Computed values

PBEsol ΔSCF on HSE06 geometries gives a Hf atom (bonded to 6 O at 1.95 to 2.34 Å; 2.5 Å from the defect's centre; 0.6 Å into the amorphous HfO2 from the SiO2/HfO2 interface nearest the channel's upper face) at an O vacancy (charge +2; 1.6 Å into the amorphous HfO2 from the SiO2/HfO2 interface nearest the channel's upper face) in a stack of HfO$_{2}$ on SiO$_{2}$/Si(001) (remark: atoms' shifts narrowly missed their lab check; one small model of the interface; includes a wider rearrangement of the stack; atoms move off their sites; the defect has rebonded away from its first site; without the defect, a final state kept from drawing electrons into an empty level; a final state kept from drawing electrons into an empty level; the frozen core made Hf's shifts 21% too large in test molecules) a ΔE$_{B}$(Hf 4f) relative to the same atom in the defect-free system of -0.22 eV, an initial-state contribution to the Hf 4f core-level shift relative to the same atom without the defect of -0.30 eV and a core-hole screening contribution to the Hf 4f shift with respect to the same atom in the absence of the defect of 0.08 eV.

HSE06 ΔSCF gives a Hf atom (bonded to 1 H at 1.97 Å, 5 O at 1.98 to 2.36 Å and 1 Si at 2.79 Å; bonded to the added H; 1.3 Å into the amorphous HfO2 from the interface) at an O vacancy with added H (charge -1; 1.6 Å into the amorphous HfO2 from the interface) in a stack of amorphous HfO$_{2}$ film on amorphous SiO$_{2}$ (remark: atoms' shifts narrowly missed their lab check; one small model of the interface; includes a wider rearrangement of the stack; atoms move off their sites; the frozen core made Hf's shifts 21% too large in test molecules) a ΔE$_{B}$(Hf 4f) relative to the same atom in the defect-free system of -0.76 eV.